Within DFT-r2SCAN, the (110) face of CrNb3 (Fm-3m, #225) (slab thickness = 11.2 Å) is found to have a specific surface energy of 2.4 J m-2. Within DFT-PBEsol, the (100) face of CuGdOSe (P4/nmm, #129) (slab thickness = 5.8 Å) is found to have a specific surface energy of 1.0 J m-2. Within vdW-DF-C09, the (11-20) face of Ba2PI (R-3m, #166) (slab thickness = 9.4 Å) (remark: doubtful: it includes the strain energy of another functional's geometry) is found to have a specific surface energy of 0.7 J m-2. The (110) surface of ScZrRuCo (F-43m) (11.2 Å film) was studied in DFT (LDA) (remark: doubtful: it includes the strain energy of another functional's geometry), where its specific surface energy equals 2.2 J m-2. The (11-20) face of BiAgBa (P-6m2, #187) (slab thickness = 9.7 Å) was studied in r2SCAN+SOC (remark: doubtful: it includes the strain energy of another functional's geometry), where its specific surface energy equals 0.6 J m-2. Within DFT-PBEsol, the (11-20) face of Zn2Zr3La2 (R3m, #160) (slab thickness = 10.2 Å) is found to have a specific surface energy of 1.2 J m-2. The (001) surface of HfTi4C2N3 (C2/m) (4.8 Å film) was studied in PET-OMAD-S (machine-learned potential), where its specific surface energy equals 2.9 J m-2. Within DFT-PBEsol, the (100) surface of Pt2NiCu3 (C2/m) (11.7 Å film) is found to have a specific surface energy of 2.2 J m-2. Within DFT-HSE06, the (100) face of Pd2SrSb (Pnma, #62) (slab thickness = 11.6 Å) (remark: doubtful: it includes the strain energy of another functional's geometry) is found to have a specific surface energy of 1.0 J m-2. The (010) face of SnRbCl3 (Amm2, #38) (slab thickness = 15.2 Å) was studied in DFT-PBEsol (remark: doubtful: the cells may differ in a second way, such as a distortion that only some of them made, so their differences needn't come from the stated change), where its specific surface energy equals 0.0 J m-2. The (110) face of BiSnIn3 (C2/m, #12) (slab thickness = 8.3 Å) was studied in DFT-HSE06 (remark: doubtful: it includes the strain energy of another functional's geometry), where its specific surface energy equals 0.3 J m-2. The (100) face of GaRh2CaGe (I4mm, #107) (slab thickness = 6.2 Å) was studied in DFT-PBEsol, where its specific surface energy equals 1.6 J m-2. Within DFT-PBEsol, the (10-10) surface of Cs2BiF6 (P-3m1) (16.8 Å film) is found to have a specific surface energy of 0.1 J m-2. Within SevenNet-l3i5 (machine-learned potential), the (100) face of SnCs2Cl2I2 (I4/mmm, #139) (slab thickness = 5.5 Å) is found to have a specific surface energy of 0.1 J m-2. The (100) face of arsenopyrite-type RhP2 (P21/c, #14) (slab thickness = 15.8 Å) was studied in DFT-PBEsol, where its specific surface energy equals 1.3 J m-2. The (10-11) face of Ga2Ag2Mg2Ba (R-3m, #166) (slab thickness = 11.6 Å) was studied in r2SCAN+SOC (remark: doubtful: it includes the strain energy of another functional's geometry), where its specific surface energy equals 1.0 J m-2. The (110) surface of Rb5Cl4I (C2/m) (13.4 Å film) was studied in DFT-r2SCAN, where its specific surface energy equals 0.3 J m-2. Within DFT-HSE06, the (100) face of Pt6IrFe (I4/mmm, #139) (slab thickness = 9.6 Å) (remark: doubtful: it includes the strain energy of another functional's geometry) is found to have a specific surface energy of 2.3 J m-2. The (010) face of PbS2 (Pnnm, #58) (slab thickness = 10.5 Å) was studied in HISS (remark: doubtful: it includes the strain energy of another functional's geometry), where its specific surface energy equals 0.2 J m-2. Within MACE-MPA-0 (machine-learned potential), the (110) face of Al3Ni2Rh (P4/mmm, #123) (slab thickness = 12.3 Å) is found to have a specific surface energy of 1.6 J m-2. Within DFT-PBEsol, the (110) surface of Hf2RuZn (P4/mmm) (6.8 Å film) is found to have a specific surface energy of 2.0 J m-2. The (100) face of AlIn2Sr2 (C2/m, #12) (slab thickness = 10.4 Å) was studied in r2SCAN+rVV10, where its specific surface energy equals 1.0 J m-2. Within MS0, the (010) face of Zn2SrCs2Se4 (C2/m, #12) (slab thickness = 6.3 Å) (remark: doubtful: it includes the strain energy of another functional's geometry) is found to have a specific surface energy of 0.5 J m-2. The (010) face of SrO3 (Aea2, #41) (slab thickness = 12.9 Å) was studied in DFT-HSE06, where its specific surface energy equals 0.5 J m-2. The (11-20) face of BaNa4As2 (R-3m, #166) (slab thickness = 12.5 Å) was studied in DFT-r2SCAN, where its specific surface energy equals 0.5 J m-2. The (100) surface of Zn7Al (I4/mmm) (7.7 Å film) was studied in r2SCAN+D3(BJ), where its specific surface energy equals 1.4 J m-2. The (001) surface of Cr2Pd6Ni (Fmmm) (11.6 Å film) was studied in DFT-PBEsol (remark: not the ground state), where its specific surface energy equals 2.0 J m-2. Within HISS, the (100) surface of InTaO4 (Cmmm) (13.5 Å film) (remark: doubtful: it includes the strain energy of another functional's geometry) is found to have a specific surface energy of 2.3 J m-2. The (100) surface of Zn2GaNO2 (Cmc21) (14.4 Å film) was studied in DFT-HSE06, where its specific surface energy equals 0.8 J m-2. Within DFT-PBEsol, the (100) face of Ti2HfSi2 (P4/mbm, #127) (slab thickness = 6.9 Å) is found to have a specific surface energy of 2.6 J m-2. The (010) face of Bi2ZnF8 (C2/m, #12) (slab thickness = 3.7 Å) was studied in DFT-PBEsol, where its specific surface energy equals 0.4 J m-2. The (100) face of orthorhombic WB (slab thickness = 6.3 Å) was studied in r2SCAN+rVV10, where its specific surface energy equals 4.2 J m-2.